Simulation summary

SiO2 on strained Si0.75Ge0.25(001), lattice-matched in-plane to Si, Si dangling bond (backed by two Si and one Ge, a centre of the Pb family) near the interface, 0.9 Å into the Si0.75Ge0.25 from interface 1, total charge 0, reaction: Si-H + NH3 → Si-NH2 + H2 by hybrid DFT (HSE06) (remark: one path at one site in one model; not checked against measurements) → energy of the initial state relative to the neutral passivated site alone and NH3 in the gas 0.19 eV, energy of the transition state relative to the neutral passivated site alone and NH3 in the gas 1.57 eV, energy of the final state relative to the neutral passivated site alone and NH3 in the gas 0.36 eV
Ge DB backed by three O atoms near the Ge(001)/GeO2 interface, 3.7 Å into the amorphous GeO2 from interface 2, total charge 0, reaction: Ge-H + NH3 → Ge-NH2 + H2 by HISS (remark: one path at one site in one model; the bonds that change differ from those named; not checked against measurements) → energy of the initial state relative to the neutral passivated site alone and NH3 in the gas 0.35 eV, energy of the transition state relative to the neutral passivated site alone and NH3 in the gas 1.69 eV
•Ga≡N3 defect near the Al2O3/Al0.25Ga0.75N(0001) interface, 0.9 Å into the Al0.25Ga0.75N from interface 1, the Ga face, (0001), of Al0.25Ga0.75N against Al2O3, total charge 0, reaction: Ga-H + NH3 → Ga-NH2 + H2 by hybrid DFT (HSE06) (remark: one path at one site in one model; an end point may not be fully relaxed; the path dips below its start; not checked against measurements) → energy of the initial state relative to the neutral passivated site alone and NH3 in the gas 1.36 eV
a Si dangling bond (backed by two Si and one O) near the interface of Al2O3 on Si(001), 0.6 Å into the Si from interface 1, the upper (001) face of Si against Al2O3, total charge 0, reaction: Si-H + NH3 → Si-NH2 + H2 by RPBE (remark: one path at one site in one model; the bonds that change differ from those named; not checked against measurements) → energy of the initial state relative to the neutral passivated site alone and NH3 in the gas 1.03 eV, energy of the transition state relative to the neutral passivated site alone and NH3 in the gas 1.91 eV